| Formula | Symmetry | Case | Method | Remark | Result |
|---|---|---|---|---|---|
| CaRh6As4 | P-6m2 | - | DFT (r2SCAN) | - | ΔEf -0.71 eV per atom |
| ZrCuGe | Pnma | - | DFT (r2SCAN) | - | transport spin polarization (negative if minority spins dominate) 0.00 %; minimum directional plasma frequency 2.70 eV; highest Drude plasma frequency along any direction 3.77 eV; ρ0λ 20.1 10⁻¹⁶ Ω m²; ρλ figure of merit along the optimum axis 14.2 10⁻¹⁶ Ω m²; product of bulk resistivity and mean free path along the least favourable axis 25.6 10⁻¹⁶ Ω m² |
| ordered ZnTe₀.₂₅Se₀.₇₅ | R3m, rhombohedral | - | hybrid DFT (HSE06) | - | net magnetization 0.00 μB per atom |
| Mg₇Sn₄ | Immm, orthorhombic | - | Meep, on r2SCAN+rVV10 | - | 193 nm extinction ratio as a wire-grid polarizer 2.6 dB; transmission of the wire grid at 193 nm 28 % |
| KAuS | Cmcm, orthorhombic | - | rev-vdW-DF2 | - | crystallographic density Dx 5.48 g/cm^3; E_hull (compound itself excluded from the hull) -20 meV atom⁻¹ |
| ZrV₃O₉ | C2/c, monoclinic | - | HSE06, on the structure from r2SCAN+U | - | electronic dielectric constant 3.93 |
| Zr₄Cu₃ | I4/mmm, tetragonal | - | DFT (r2SCAN) | - | shear modulus 47 GPa; Young's modulus (Y) 123 GPa |
| Li₂BaPb₃ | P6/mmm, hexagonal | (20-21) facet | DFT (r2SCAN) | - | surface energy γ 0.52 J m⁻² |
| BeZnSi₂P₄ | I-42m, tetragonal | - | hybrid DFT (HSE06) | - | calculated E_gap 1.55 eV |
| Mn₂In₂O₇ | Fd-3m, cubic | - | DFT (r2SCAN) | without scattering by spins | κph,a (300 K, r2SCAN BTE) 3.14 W/(m·K); b-axis κl at room temperature obtained by solving the BTE with the r²SCAN functional 3.14 W/(m·K); r2SCAN BTE lattice thermal conductivity along c at room temperature 3.14 W/(m·K); isotopically pure average lattice thermal conductivity at room temperature (r2SCAN, BTE) 3.15 W/(m·K); lattice thermal conductivity along the most conductive direction at room temperature (BTE, r2SCAN) 3.14 W/(m·K) |
| CaRhAl | Pbcm, orthorhombic | - | linear response in r2SCAN | - | λep (r2SCAN, with any SOC correction) 0.59 |
| Fe2Rh5Si | Pbam | - | DFT (r2SCAN) | - | shear modulus 104 GPa; Young's modulus (Y) 272 GPa |
| In₃VO₆ | R3, rhombohedral | - | r2SCAN+U | - | net magnetization 0.00 μB per atom |
| Cu₃SiS₄ | Pmn2₁, orthorhombic | - | DFT (r2SCAN) | - | ΔEf -0.53 eV per atom |
| GaS2 | P-1 | - | HSE06 with spin-orbit coupling | - | m*_DOS,e (n side) 0.74 m₀; calculated excess of the smallest direct bandgap over the fundamental bandgap 0.03 eV |
| Cs₂HgAsBr₆ | Fm-3m, cubic | (110) facet | r2SCAN+rVV10 | - | surface energy γ 0.19 J m⁻² |